DFT results

Calculations on neutral Ta on the Zr site in Nb4TaZrN6 in P3m1 (cell size N_atoms = 48) with r²SCAN yield a mean outward shift of the defect site's first shell of neighbours of -0.046 Å and a largest shift of a host atom of 0.046 Å. With r²SCAN+D3(BJ), we obtain for a neutral Pt monovacancy (site 2 of 4) in Pt2S3Se in P3m1 (cell size N_atoms = 36) a mean outward shift of the defect site's first shell of neighbours of 0.064 Å and a largest shift of a host atom of 0.411 Å. Calculations on a neutral Al monovacancy (site 6 of 9) in Al9Cu2Ag2Ni2 in P3m1 (cell size N_atoms = 45) with r²SCAN yield a mean outward shift of the defect site's first shell of neighbours of -0.068 Å and a largest shift of a host atom of 0.241 Å. Calculations on a neutral Mg monovacancy (10-fold site) in Al4Mg8Ba in I4/mmm (cell size N_atoms = 52) with r²SCAN yield a mean outward shift of the defect site's first shell of neighbours of -0.021 Å and a largest shift of a host atom of 0.047 Å. Calculations on a neutral Sc vacancy (6-fold site) in Sc5CSe4 in I4/m (30-atom cell) with r²SCAN yield a mean outward shift of the defect site's first shell of neighbours of 0.074 Å and a largest shift of a host atom of 0.280 Å. With r²SCAN, we obtain for neutral C on the Si site (site 2 of 3) in WHf2Si3C6 in P3m1 (cell size N_atoms = 36) a mean outward shift of the defect site's first shell of neighbours of -0.246 Å and a largest shift of a host atom of 0.255 Å. With GGA-PBEsol, we obtain for a neutral Co vacancy (next to 8 Co and 4 Si) in Co6AlSi in P4/mmm (32-atom cell) a mean outward shift of the defect site's first shell of neighbours of -0.039 Å and a largest shift of a host atom of 0.075 Å. Calculations on a neutral In-on-Sn antisite in Sr2InSn in Fm-3m (32-atom cell) with r²SCAN yield a mean outward shift of the defect site's first shell of neighbours of 0.027 Å and a largest shift of a host atom of 0.062 Å. With r²SCAN, we obtain for a neutral Mo monovacancy (10-fold site) in Mo3Si4 in I4/mmm (cell size N_atoms = 35) a mean outward shift of the defect site's first shell of neighbours of -0.044 Å and a largest shift of a host atom of 0.072 Å. Calculations on a neutral Sn monovacancy (site 3 of 3) in Sn3Ge4 in P-1 (cell size N_atoms = 28) with r²SCAN yield a mean outward shift of the defect site's first shell of neighbours of -0.716 Å and a largest shift of a host atom of 2.299 Å. With r²SCAN, we obtain for a neutral La monovacancy in Pd2YLa in P4/mmm (cell size N_atoms = 32) a mean outward shift of the defect site's first shell of neighbours of -0.042 Å and a largest shift of a host atom of 0.382 Å. With r²SCAN, we obtain for a neutral Sn monovacancy (site 5 of 5) in Sn5Si2Ge7 in R3m (cell size N_atoms = 42) (remark: doubtful: a label or description may not fit the structure that was computed) a mean outward shift of the defect site's first shell of neighbours of -0.767 Å. Calculations on a neutral Pt monovacancy (site 1 of 2) in Ni12Pt3Fe in I4/mmm (cell size N_atoms = 32) with r²SCAN yield a mean outward shift of the defect site's first shell of neighbours of -0.063 Å and a largest shift of a host atom of 0.082 Å. With r²SCAN, we obtain for neutral Ge on the Sn site in Sn2Ge3Si3 in Amm2 (cell size N_atoms = 32) a mean outward shift of the defect site's first shell of neighbours of -0.131 Å and a largest shift of a host atom of 0.137 Å. Calculations on neutral W on the Rh site (next to 4 Co, 4 Rh and 4 Ti) in Co3Rh3WTi in P-4m2 (cell size N_atoms = 32) with r²SCAN yield a mean outward shift of the defect site's first shell of neighbours of 0.016 Å and a largest shift of a host atom of 0.067 Å. Calculations on a neutral Zn-on-In antisite in ZnIn2Se4 in P-42m (28-atom cell) with r²SCAN yield a mean outward shift of the defect site's first shell of neighbours of -0.134 Å and a largest shift of a host atom of 0.137 Å. Calculations on a neutral Al-on-In antisite (site 2 of 4) in In7AlSb8 in Amm2 (32-atom cell) with r²SCAN yield a mean outward shift of the defect site's first shell of neighbours of -0.124 Å and a largest shift of a host atom of 0.131 Å. With HSE, we obtain for neutral In on the Al site (site 2 of 7) in Al7InP6As2 in Cm (cell size N_atoms = 32) a mean outward shift of the defect site's first shell of neighbours of 0.125 Å and a largest shift of a host atom of 0.162 Å. With r²SCAN+D3(BJ), we obtain for a neutral Se monovacancy (site 1 of 6) in Sn3TaS2Se6 in P3m1 (cell size N_atoms = 48) a mean outward shift of the defect site's first shell of neighbours of 0.421 Å and a largest shift of a host atom of 0.486 Å. With r²SCAN, we obtain for neutral Rh on the Mg site in Zn2Rh4TiMg in P4/mmm (cell size N_atoms = 32) a mean outward shift of the defect site's first shell of neighbours of -0.017 Å and a largest shift of a host atom of 0.018 Å. Calculations on a neutral Nb monovacancy in WNbGe2Si2 in P4mm (cell size N_atoms = 24) with r²SCAN yield a mean outward shift of the defect site's first shell of neighbours of -0.034 Å and a largest shift of a host atom of 0.110 Å. Calculations on a neutral Mn-on-Mg antisite in Mg3MnN3 in P3 (42-atom cell) with GGA-PBEsol yield a mean outward shift of the defect site's first shell of neighbours of -0.101 Å and a largest shift of a host atom of 0.148 Å. With r²SCAN, we obtain for a neutral Ni vacancy (next to 4 Au, 4 In and 3 Ni) in Ni2AuIn2 in P3m1 (30-atom cell) a mean outward shift of the defect site's first shell of neighbours of -0.032 Å and a largest shift of a host atom of 0.141 Å. Calculations on a neutral Ge monovacancy in Nb2Ge in I4/mcm (cell size N_atoms = 24) with r²SCAN yield a mean outward shift of the defect site's first shell of neighbours of -0.092 Å and a largest shift of a host atom of 0.124 Å.